GGA-PBE gives ZnGeN2 [P3m1] (remark: doubtful: it includes the strain energy of another functional's geometry) a relative energy vs. the Pna21 polymorph of 190.8 meV per atom. GGA-PBEsol predicts that a 2D sheet of Al₂GaIn₃S₆ has an electron band mass of 0.48 mₑ.